Calculated properties

## Mg2Ge3O8 [P6_3mc, #186], neutral Li interstitial, 26-atom cell, from the pure elements
BLYP results
remark: doubtful: it includes the strain energy of another functional's geometry
defect formation energy: -0.40 eV